Compound	System	Functional	Remark	Band-center energy of the second-lowest V d level in the majority-spin conduction band, referenced to the VBM [eV]	Lower edge of the second-lowest majority-spin V d resonance in the conduction band relative to the valence band maximum [eV]	Maximum energy of the second-lowest majority-spin V d level within the conduction band above the VBM [eV]	Occupied fraction of the second-lowest majority-spin V d-like level in the CB [%]	Share on V of the second-lowest majority-spin V d level in the conduction band [%]
V-doped ZnO (P63mc, 6.25% of Zn sites substituted, 2.6×10²¹ cm⁻³)	periodically repeated neutral dopants, lattice constants fixed at the undoped r2SCAN values, no SOC	r2SCAN meta-GGA	not checked against measurements	3.42	3.14	3.71	0.0	65